Calculated properties

Compound, Space group, Case, Method, Remark, VBM depth below vacuum [eV]
In3Al2NP4, No. 8, "(010) face, film thickness 5.9 Å", PBEsol, -, 5.39
WMoS2Se2, No. 10, "isolated sheet, 1L", optB86b-vdW, doubtful, 6.07